| Compound | Symmetry | Functional | Result |
|---|---|---|---|
| V2MoTe6 | C2/m | r2SCAN+rVV10 | sizes of spin moments (with spin-orbit coupling, V) 1.30 μB |
| hexagonal UCuGe | P-6m2 | r2SCAN meta-GGA | sizes of spin moments (with spin-orbit coupling, U) 2.34 μB; net spin moment (with spin-orbit coupling) 2.87 μB per formula unit |
| tetragonal CuMnIO6 | P4_2nm | r2SCAN meta-GGA | sizes of spin moments (with spin-orbit coupling, Cu) 0.65 μB; sizes of spin moments (with spin-orbit coupling, Mn) 3.19 μB |
| KCdUCl6 | P-31c | r2SCAN+U | sizes of spin moments (with spin-orbit coupling, U) 2.61 μB; net spin moment (with spin-orbit coupling) 2.90 μB per formula unit |
| monoclinic TlCuUSe4 | P2_1/m | r2SCAN+rVV10 | sizes of spin moments (with spin-orbit coupling, U) 1.46 μB |
| CaCoIr2Ga4 | R-3m | r2SCAN meta-GGA | sizes of spin moments (with spin-orbit coupling, Co) 1.25 μB |
| cubic K4PbPu3O12 | Im-3m | r2SCAN meta-GGA | sizes of spin moments (with spin-orbit coupling, Pu) 1.78 μB; net spin moment (with spin-orbit coupling) 5.65 μB per formula unit |
| trigonal Tl2OsF6 | P-3m1 | r2SCAN meta-GGA | sizes of spin moments (with spin-orbit coupling, Os) 0.94 μB |
| CoAu3Zn4 | P4/mmm | r2SCAN meta-GGA | sizes of spin moments (with spin-orbit coupling, Co) 1.59 μB |
| NiPt5 | Cmmm | r2SCAN meta-GGA | sizes of spin moments (with spin-orbit coupling, Ni) 1.05 μB; sizes of spin moments (with spin-orbit coupling, Pt) 0.19 μB; net spin moment (with spin-orbit coupling) 1.91 μB per formula unit |
| Y2MnIr3 | P63/mmc | r2SCAN meta-GGA | sizes of spin moments (with spin-orbit coupling, Mn) 3.47 μB |
| tetragonal Hf2FeNiIr2Al2 | P-4m2 | r2SCAN meta-GGA | sizes of spin moments (with spin-orbit coupling, Fe) 1.38 μB; sizes of spin moments (with spin-orbit coupling, Ni) 0.00 μB; net spin moment (with spin-orbit coupling) 0.00 μB per formula unit |